Computed values

PBEsol run on BaRhPb3 (space group I4mm) finished: min. optical phonon freq. at Γ (imag. as negative) = 49.36 cm^-1
SevenNet-0 (machine-learned potential) run on Ni5GaAs (space group P4/mmm) finished: min. optical phonon freq. at Γ (imag. as negative) = 116.2 cm^-1
PBEsol run on HgPbZn2S3Se (space group Cm) finished: min. optical phonon freq. at Γ (imag. as negative) = 17.55 cm^-1
MACE-MPA-0 (machine-learned potential) run on K2HfRuO6 (space group Fm-3m) finished: min. optical phonon freq. at Γ (imag. as negative) = 143.8 cm^-1
HSE06 run on Ca5PdAg4 (space group P4/mmm) finished: min. optical phonon freq. at Γ (imag. as negative) = 33.57 cm^-1
MACE-MPA-0 (machine-learned potential) run on Ca4Hf3TiO11 (space group Pm) finished: min. optical phonon freq. at Γ (imag. as negative) = -108.8 cm^-1
PBEsol run on KPtH3 (space group P6_3/mmc) finished: min. optical phonon freq. at Γ (imag. as negative) = 51.86 cm^-1
PBEsol run on Nb5Au (space group C2/m) finished: min. optical phonon freq. at Γ (imag. as negative) = 104.9 cm^-1
PET-OMat-S (machine-learned potential) run on Zr2MoGe6 (space group C222) finished: min. optical phonon freq. at Γ (imag. as negative) = 92.26 cm^-1
r²SCAN run on SrAlGeH (space group P3m1), +2% biaxial strain in the (10-10) plane, other dimensions held finished: min. optical phonon freq. at Γ (imag. as negative) = 111.7 cm^-1
PET-OMat-S (machine-learned potential) run on Ti2Nb2FeAl7 (space group Imm2) finished: min. optical phonon freq. at Γ (imag. as negative) = 105.5 cm^-1
SevenNet-0 (machine-learned potential) run on TbPdC2 (space group Amm2) finished: min. optical phonon freq. at Γ (imag. as negative) = 103.2 cm^-1
HSE06 run on MgSc2Fe (space group P4/mmm), -2% biaxial strain in the (001) plane finished: min. optical phonon freq. at Γ (imag. as negative) = 164.8 cm^-1
PBEsol run on Rb2Sn2O3 (space group R-3m) finished: min. optical phonon freq. at Γ (imag. as negative) = 44.17 cm^-1
MACE-MPA-0 (machine-learned potential) run on ZrNi2In5 (space group I4/mmm) finished: min. optical phonon freq. at Γ (imag. as negative) = 56.65 cm^-1
PBEsol run on MoGa12 (space group Im-3) finished: min. optical phonon freq. at Γ (imag. as negative) = 78.23 cm^-1